Computed values

Task: estimate the HSE06 on r2SCAN geometries result for Te_Ge at the 90° Shockley partial in germanium (space group Fd-3m, cubic) (Burgers vector 1/6⟨112⟩, line along ⟨110⟩, glide plane (111), core structure: glide set, with the double-period reconstruction, one defect per 16.1 Å of line) (remark: not checked against measurements; an electronic state is unsure).
Answer: ground-state charge of the core-segregated defect with EF at the middle of the band gap 1 e, lowest-formation-energy charge state in the bulk crystal, EF at midgap 2 e, core-site defect level (+2/+1) above bulk Ev 0.10 eV, core-site defect level (+1/0) above bulk Ev 0.40 eV and Fermi level above the bulk VBM at which the defect in the bulk changes between charge states +2 and +1 0.60 eV